First-principles data

| formula | system | theory | remark | ¹⁷O quadrupole coupling C_Q (eQV_zz/h) [MHz] | electric-field-gradient (EFG) asymmetry η |
|---|---|---|---|---|---|
| amorphous InGaZnO4 with a low mass density of 4.75 g cm⁻³ | O atom (bonded to 1 In and 2 Ga at 1.86 to 2.13 Å), quenched structure 3, no defects | r²SCAN | such values missed their lab check; a learned potential made the glass | 5.93 | 0.33 |